Computed values

DFT (r2SCAN) run on Li2Mg3SnTe2 (R-3m) finished: net moment = 0.00 μB/atom
DFT-PBE run on SmIr2B (P6222) (remark: 4f moments left out) finished: net moment = 0.00 μB/atom
DFT-PBE run on pyrite-type OsS2 (Pa-3) finished: net moment = 0.00 μB/atom
DFT (r2SCAN) run on MnFeGe4 (Cm) finished: net moment = 0.00 μB/atom
r2SCAN+rVV10 run on potassium ozonide (I4/mcm) finished: net moment = 0.00 μB/atom
r2SCANh run on AcAgO2 (R-3m) finished: net moment = 0.00 μB/atom
vdW-DF-cx run on Si2O3Cl2 (P321) finished: net moment = 0.00 μB/atom
DFT-PBE run on Sc2RuIn (Fm-3m) finished: net moment = 0.00 μB/atom
DFT (r2SCAN) run on TaNiPt (I4mm) finished: net moment = 0.00 μB/atom
DFT (r2SCAN) run on Ti2MnFeCo4 (P4/mmm) finished: net moment = 1.32 μB/atom
DFT-PBEsol run on Ti2Fe3BiSb (Fd-3m) finished: net moment = 0.00 μB/atom
DFT (r2SCAN) run on Mn6Fe3Se10 (P2) (remark: the magnetic order is undecided) finished: net moment = 0.00 μB/atom
DFT (r2SCAN) run on potassium hexafluorophosphate (Immm) finished: net moment = 0.00 μB/atom
DFT (r2SCAN) run on K2Sr3O4 (P-3m1) finished: net moment = 0.00 μB/atom
hybrid DFT (HSE06) run on Cs2KTiF6 (I4/mmm) finished: net moment = 0.10 μB/atom
DFT (r2SCAN) run on BaAgP (P63/mmc) finished: net moment = 0.00 μB/atom
r2SCAN+U run on ZnFeMoO4 (Imma) finished: net moment = 0.00 μB/atom
r2SCAN+rVV10 run on ReP2H8Br6 (Fm-3m) finished: net moment = 0.00 μB/atom
DFT (r2SCAN) run on VRu3C (Pm-3m) finished: net moment = 0.16 μB/atom
DFT (r2SCAN) run on LiMn3C (Pm-3m) finished: net moment = 0.00 μB/atom
DFT (r2SCAN) run on Li4BaSr (F-43m) finished: net moment = 0.00 μB/atom
DFT (r2SCAN) run on Li2Se (Pnma) finished: net moment = 0.00 μB/atom
r2SCAN+rVV10 run on YAgCd2Te4 (P3m1) finished: net moment = 0.00 μB/atom
DFT-PBE run on La2NiZn5 (Amm2) finished: net moment = 0.00 μB/atom